We ran ωB97M-V/SMD//B3LYP-D4 on the aqueous cleavage of the Si-Si bond of Si(SiH3)F2-SiH3 (a cluster model of silicon) by HF2⁻ (4 further explicit waters, etchant at 1 mol/L, associative path) (remark: this method missed its lab check; the change with temperature is unreliable) and found that its overall free-energy barrier ΔG‡ (80 °C, largest climb from the reactants or any earlier minimum) is 59.8 kJ/mol and its log10 k (Eyring, per bond, k in s⁻¹, 80 °C, 1 M etchant) is 4.0.
When one H2O molecule in Nb2O5 in the amorphous state is calculated with PBE0-D3(BJ) on r²SCAN+rVV10 geometries (remark: not checked against measurements; a learned potential made the glass; for the intact gas, which may also react with the glass; in some cells one of the path's saddles is unconfirmed, so the barrier may be too low, or a lower path may be missing, or what the saddle joins is unconfirmed, or the barrier is only a lower bound for its path, or counted from a lower form of the glass, or the energy may include a settling of the glass), the activation energy for diffusion, from the most stable site to the top of the easiest path through the glass (median of 5 cells) is 1.49 eV.
When the Co_{Ti} defect in tetragonal STO in I4/mcm, tetragonal (charge +1, spin 1, about C1 symmetry, nucleus: Ti with 6 O at 1.84 to 2.11 Å, 3.96 Å from the atom with the most spin) is calculated with DD-PBE0 on HSE06 geometries (remark: a lower, rearranged state exists; some of the distortion may be the host's own), the spin-up minus spin-down electron count in the atom's Voronoi cell is -0.001 electrons.
When Ag_i in Si-rich a-SiN:H with 13 at.% H (mean over cells' lowest sites) is calculated with PBEsol on r²SCAN geometries (remark: not checked against measurements; the glass is a bond-switching model), the transition level ε(1-/1+) measured from the VBM is 0.98 eV.
When the reaction O-Si(SiCl3)Cl(OH)* + H2O → O-Si(SiCl3)(OH)2* + HCl (co-reactant's ligand exchange; following O-H* + Si2Cl6 → O-Si(SiCl3)Cl2* + HCl and then O-Si(SiCl3)Cl2* + H2O → O-Si(SiCl3)Cl(OH)* + HCl; the grafted Si is bonded to one O of the surface; SiCl3 = trichlorosilyl) on α-cristobalite SiO2(101) surface with 4.9 single silanol groups/nm² (1.63 nm² cell) is calculated with transition-state theory on HSE06-D3(BJ)//r²SCAN+rVV10 (remark: r2SCAN+rVV10 missed its lab check on barriers; a higher saddle may lie on the way; a lower path may exist), the base-10 logarithm of the forward reaction rate (s⁻¹ per vacant site) for the gaseous reactant at 1 Torr and 100 °C is -6.2, the base-10 logarithm of the forward reaction rate (s⁻¹ per vacant site) for the gaseous reactant at 1 Torr and 200 °C is -4.7, the base-10 logarithm of the forward reaction rate (s⁻¹ per vacant site) for the gaseous reactant at 1 Torr and 300 °C is -3.7, the base-10 logarithm of the forward reaction rate (s⁻¹ per vacant site) for the gaseous reactant at 1 Torr and 400 °C is -3.1, the log10 k for the surface reaction of the adsorbed reactant (k in s⁻¹, 100 °C) is -4.6 and the log10 k for the surface reaction of the adsorbed reactant (k in s⁻¹, 200 °C) is -1.2.
When the etch step Cl(g) → Cl (on its neighbour Si), with none of the surface's bonds parted (the first reaction of Cl• near the Si-Si back bond of (*Si)2(*SiCl)SiCl; doped with As; As in place of a subsurface Si, two bonds from the site) on Si(100)-(2×1):Cl with one Cl on each dimer atom (1.18 nm² cell) is calculated with RPBE//r²SCAN+rVV10 (remark: r2SCAN+rVV10 missed its lab check on barriers; a lower path may exist; another bond may react more easily; semilocal DFT tends to lower or remove radicals' barriers; the etchant has already bound at the start; the saddle may be that of another motion; without the halogen atom's spin-orbit coupling), the transition state energy with respect to the separated reactants is -1.96 eV.
When the W_{i} defect in wurtzite gallium nitride in P6_3mc, hexagonal (charge 0, atom: N with 1 W at 1.81 Å and 2 Ga at 1.86 to 1.98 Å, 1.8 Å from the defect) is calculated with r²SCAN ΔSCF (remark: such values missed their lab check; metastable, as the same atoms form a lower defect), the binding-energy shift of the N 1s photoemission peak from its position in the defect-free material is -0.67 eV, the N 1s initial-state CLS vs. defect-free bulk is -0.41 eV and the final-state relaxation contribution to the N 1s BE shift from the perfect-lattice value is -0.26 eV.
When GaAlAs2 (P-4m2) doped with tellurium to 6.8×10²⁰ cm⁻³ (3.12% of the arsenic sites) (ordered alloy, periodic array of neutral dopants, at the undoped r2SCAN lattice, no spin-orbit coupling) is calculated with r²SCAN (remark: not checked against measurements), the doped-to-undoped band velocity ratio at the Fermi surface, corrected for supercell band folding is 1.01, the unfolded spectral weight at the Fermi level is 98 %, the contribution of tellurium orbitals to the band on the Fermi surface (FS) is 2.6 % and the host band weight on the substitution site before doping (at the Fermi surface) is 1.1 %.